| Formula | Symmetry | Functional | Remark | Result | experiment |
|---|---|---|---|---|---|
| LiSrSb | Pnma | the RPA on formation and cohesion (on PBEsol's orbitals) | - | RPA formation energy -1.09 eV/atom; cohesive energy in the random-phase approximation 2.98 eV/atom | - |
| η2-AlCu | - | the RPA on formation and cohesion (on PBEsol's orbitals) | - | RPA formation energy -0.23 eV/atom; cohesive energy in the random-phase approximation 3.44 eV/atom | formation enthalpy = -39.9 kJ/mol (η2) |
| OsMg₂H₆ | Fm-3m | the RPA on formation and cohesion (on PBE's orbitals) | - | RPA formation energy -0.33 eV/atom; cohesive energy in the random-phase approximation 3.11 eV/atom | - |
| beta-NiH | - | the RPA on formation and cohesion (on PBE's orbitals) | - | RPA formation energy 0.06 eV/atom; cohesive energy in the random-phase approximation 3.09 eV/atom | formation enthalpy = -4.4 kJ/mol, or -0.0228 eV/atom |
| RhH₂ | Fm-3m | the RPA on formation and cohesion (on PBE's orbitals) | - | RPA formation energy 0.14 eV/atom; cohesive energy in the random-phase approximation 3.24 eV/atom | - |
| NiScAs | P-62m | the RPA on formation and cohesion (on PBEsol's orbitals) | from grey As | RPA formation energy -1.03 eV/atom | - |
| CrVO4-type AlPO₄ | - | the RPA on formation and cohesion (on PBEsol's orbitals) | - | RPA formation energy -2.77 eV/atom; cohesive energy in the random-phase approximation 5.47 eV/atom | AlPO4 (phase not stated): formation enthalpy = -1733.8 kJ/mol (single crystal, 298 K) |
| tetragonal CsN3 | I4/mcm | the RPA on formation and cohesion (on PBE's orbitals) | - | RPA formation energy -0.03 eV/atom; cohesive energy in the random-phase approximation 3.81 eV/atom | formation enthalpy = -10 kJ/mol |
| SrPd | Cmcm | the RPA on formation and cohesion (on PBEsol's orbitals) | - | RPA formation energy -0.59 eV/atom; cohesive energy in the random-phase approximation 3.11 eV/atom | - |
| InLi₃Ge₂ | I4₁/amd | the RPA on formation and cohesion (on PBEsol's orbitals) | from fcc In | RPA formation energy -0.24 eV/atom | - |
| VLiN₂ | P4/nmm | the RPA on formation and cohesion (on PBEsol's orbitals) | - | RPA formation energy -0.77 eV/atom; cohesive energy in the random-phase approximation 4.81 eV/atom | - |
| CdKAs | P4/nmm | the RPA on formation and cohesion (on PBEsol's orbitals) | from grey As | RPA formation energy -0.50 eV/atom | - |
| Be₂PN₃ | Cmc2₁ | the RPA on formation and cohesion (on PBEsol's orbitals) | - | RPA formation energy -1.04 eV/atom; cohesive energy in the random-phase approximation 5.08 eV/atom | - |
| SnMgNa₂ | F-43m | the RPA on formation and cohesion (on PBEsol's orbitals) | from white Sn | RPA formation energy -0.26 eV/atom | - |
| ordered CuSe₀.₅S₁.₅ | Pm | the RPA on formation and cohesion (on PBEsol's orbitals) | - | RPA formation energy -0.14 eV/atom; cohesive energy in the random-phase approximation 2.94 eV/atom | - |
| CuCaAs | P6₃/mmc | the RPA on formation and cohesion (on PBEsol's orbitals) | from grey As | RPA formation energy -0.89 eV/atom | - |